With r²SCAN molecular dynamics, we obtain for the recoil ejection of SiCl from the surface of chlorine-terminated silicon (100) in the 2×1 reconstruction (one Cl at each end of every dimer) (kick 50° from the outward normal at a random open azimuth to the group SiCl as a whole, which has 3 Si-Si bonds to the surface and whose Si lies 1.94 Å below the highest atom, 1.18 nm² cell at 0 K, one trajectory after a recoil of 8.587 eV, the departing fragment being the kicked atoms with any ligands that hung on them, less any that have broken away) (remark: may be off, as the trajectory didn't conserve energy well) a Δz(t = 17.38 fs) of the outgoing fragment of 0.54 Å, a Δz(t = 38.41 fs) of the outgoing fragment of 1.01 Å, a Δz(t = 80.35 fs) of the outgoing fragment of 1.52 Å, a Δz(t = 148.12 fs) of the outgoing fragment of 2.01 Å, a Δz(t = 271.34 fs) of the outgoing fragment of 2.52 Å and a Δz(t = 501.87 fs) of the outgoing fragment of 3.01 Å.
With r²SCAN molecular dynamics, we obtain for the recoil ejection of HfBr from the surface of hydroxylated monoclinic HfO2(001), with 7.6 bridging OH per nm², then modified (OH replaced by Br: 0.9 per nm²) (centre-of-mass kick of 17.0 eV on HfBr along the outward normal, anchored by 6 Hf-O bonds, Hf 2.44 Å under the highest atom, 1.06 nm² cell, 0 K, one trajectory, fragment defined as the kicked atoms plus attached ligands, excluding any that came off) (remark: may be off, as the trajectory didn't conserve energy well) a Δz(t = 149.56 fs) of the outgoing fragment of 3.51 Å, a Δz(t = 190.7 fs) of the outgoing fragment of 4.01 Å, a Δz(t = 233.14 fs) of the outgoing fragment of 4.51 Å and a Δz(t = 281.46 fs) of the outgoing fragment of 5.00 Å.